Simulation summary

Sc3ZrZn8 (P3m1)
functional: r2SCAN
K$_0$: 95 GPa

FeIr$_3$ (Cmmm)
functional: r2SCAN
K$_0$: 313 GPa

BiO$_4$Ta (Pnc2)
functional: r2SCAN
K$_0$: 109 GPa

CaInMoF6 (P-31c)
functional: r2SCAN+U
K$_0$: 29 GPa

SrS2O6 (R3)
functional: r2SCAN+rVV10
K$_0$: 11 GPa

GeNbTi (P4/nmm)
functional: r2SCAN
K$_0$: 162 GPa

AuCu$_4$ (C2/m)
functional: r2SCAN
K$_0$: 159 GPa

Au$_2$La$_4$PtRh (P2/m)
functional: r2SCAN
K$_0$: 66 GPa

Ba2Pt7Al12 (P-6)
functional: r2SCAN
K$_0$: 115 GPa

Ba2Ca2Sb2O (I4/mmm)
functional: r2SCAN+rVV10
K$_0$: 45 GPa

BaCl$_4$Zn (Pbcn)
functional: r2SCAN+rVV10
K$_0$: 29 GPa

Sr6YAl(BO3)6 (R-3)
functional: r2SCAN
K$_0$: 93 GPa